DFT results

According to r2SCAN with spin–orbit coupling, holes in Tl2Ba (#194) (remark: The undoped crystal's own electrons and holes change the coefficient by 10 μV/K or more up to 10²⁰ per cm³ at 300 K, up to 10²⁰ at 600 K and up to 10²¹ at 900 K, and the second set's often at heavier doping and lower temperature too. Those values, of which some even have their sign reversed, hang on the overlap, and on giving electrons and holes the same relaxation time. r2SCAN can close a real gap. HSE06 gives these bands no gap) has a Seebeck coefficient at 900 K (doping 1e+18 per cm³) of -37 μV/K, a Seebeck coefficient at 900 K (doping 1e+19 per cm³) of -36 μV/K, a Seebeck coefficient at 900 K (doping 1e+20 per cm³) of -26 μV/K and a Seebeck coefficient at 900 K (doping 1e+21 per cm³) of 28 μV/K.
At the r2SCAN and r2SCAN+rVV10 level, AlAsS4 (I222) shows a static permittivity of 5.6.
At the r2SCAN with spin–orbit coupling level, ordered Sn0.25Ge0.75Te (#160) (remark: The undoped crystal's own electrons and holes change the coefficient by 10 μV/K or more up to 10¹⁸ per cm³ at 300 K, up to 10¹⁹ at 600 K and up to 10¹⁹ at 900 K, and the second set's often at heavier doping and lower temperature too. Those values hang on the gap, and on giving electrons and holes the same relaxation time. r2SCAN usually makes a gap too narrow. HSE06 gives these bands a gap of 0.17 eV) shows a undoped conductivity over relaxation time (a, 300 K) of 0.075 ×10¹⁸ per Ω m s, a undoped conductivity over relaxation time (a, 600 K) of 0.61 ×10¹⁸ per Ω m s, a undoped conductivity over relaxation time (a, 900 K) of 2.2 ×10¹⁸ per Ω m s, a undoped conductivity over relaxation time (c, 300 K) of 0.13 ×10¹⁸ per Ω m s, a undoped conductivity over relaxation time (c, 600 K) of 0.89 ×10¹⁸ per Ω m s and a undoped conductivity over relaxation time (c, 900 K) of 2.5 ×10¹⁸ per Ω m s.
At the r2SCAN+rVV10 level, Gd2BaS4 (#62) shows a mean on site force constant (Ba) of 76 N/m, a mean on site force constant (Gd) of 134 N/m and a mean on site force constant (S) of 96 N/m.
According to DFT-r2SCAN, TmBi2O4I (P4/mmm) has a rms displacement along one axis at 298 K (Tm) of 0.078 Å, a rms displacement along one axis at 298 K (Bi) of 0.075 Å, a rms displacement along one axis at 298 K (O) of 0.085 Å and a rms displacement along one axis at 298 K (I) of 0.114 Å.
At the r2SCAN+rVV10 level, InAgTeSe (#9) (at 300 K) shows a lattice thermal conductivity of 0.96 W/(m K), an isotopically pure lattice thermal conductivity of 0.96 W/(m K), a lattice thermal conductivity in 100 nm grains of 0.68 W/(m K), a lattice thermal diffusivity of 0.73 mm²/s, an isochoric heat capacity of 1.32 MJ/(m³ K) and a heat capacity weighted anharmonic linewidth percent of frequency of 6.6.
At the HSE06 with spin–orbit coupling level, conduction-band electrons in K2NiF4-type ZrSr2O4 shows a Seebeck coefficient at 300 K (doping 1e+18 per cm³) of -516 μV/K, a Seebeck coefficient at 300 K (doping 1e+19 per cm³) of -319 μV/K, a Seebeck coefficient at 300 K (doping 1e+20 per cm³) of -130 μV/K and a Seebeck coefficient at 300 K (doping 1e+21 per cm³) of -17 μV/K.
According to HSE06 with spin–orbit coupling, holes in Cu2MgSiTe4 (I-42m) has a Seebeck coefficient at 300 K (doping 1e+18 per cm³) of 448 μV/K, a Seebeck coefficient at 300 K (doping 1e+19 per cm³) of 256 μV/K, a Seebeck coefficient at 300 K (doping 1e+20 per cm³) of 98 μV/K and a Seebeck coefficient at 300 K (doping 1e+21 per cm³) of 33 μV/K.
At the DFT-r2SCAN level, Mo3FeS4 (#2) shows an isochoric specific heat at 298 K of 0.371 J/(g K).
At the DFT-r2SCAN level, Ta5Se2 (#139) shows an electron phonon coupling lambda of 0.87, a three lowest branches share of lambda of 40 %, a superconducting temperature of 5.6 K, a superconducting temperature anisotropic of 7.1 K, a superconducting temperature by McMillan's formula of 5.9 K and a superconducting temperature by Allen and Dynes formula of 6.1 K.
According to DFT-r2SCAN, SrLaON (P4/mmm) (remark: has imaginary modes) has an electronic permittivity of 6.41, a refractive index of 2.53, a birefringence of 0.265, a reflectance below the gap of 0.188, an electronic polarisability of 11.0 Å³ per formula unit and a highest polar longitudinal frequency of 479 cm-1.
According to DFT-r2SCAN, Ga2CaP2 (#194) (at 600 K) has a lattice thermal conductivity within one 100 nm grain (a) of 3.7 W/(m K), a lattice thermal conductivity within one 100 nm grain (b) of 3.7 W/(m K) and a lattice thermal conductivity within one 100 nm grain (c) of 2.9 W/(m K).
According to HSE06 with spin–orbit coupling, Nb3YS6 (#193) has a undoped carriers of each sign (600 K) of 1.3e+16 per cm³ and a undoped carriers of each sign (900 K) of 4.2e+17 per cm³.
At the DFT-r2SCAN level, Ga2InN3 (#9) (at 600 K) shows a lattice thermal conductivity (a) of 29 W/(m K), a lattice thermal conductivity (b) of 26 W/(m K) and a lattice thermal conductivity (c) of 29 W/(m K).
According to r2SCAN with spin–orbit coupling, conduction-band electrons in austinite (CaZnAsO5H) has a Seebeck coefficient at 300 K (doping 1e+18 per cm³) of -383 μV/K, a Seebeck coefficient at 300 K (doping 1e+19 per cm³) of -194 μV/K and a Seebeck coefficient at 300 K (doping 1e+20 per cm³) of -59 μV/K.
According to DFT-r2SCAN, Zn2MgO3 (#9) (remark: signs depend on the cell's orientation) has a Pockels coefficient (r33) of -2.37 pm/V, a Pockels coefficient (r11) of 1.75 pm/V, a Pockels coefficient (r62) of -1.73 pm/V, a Pockels coefficient (r21) of -1.73 pm/V, a Pockels coefficient (r13) of 1.27 pm/V and a Pockels coefficient (r51) of 1.20 pm/V.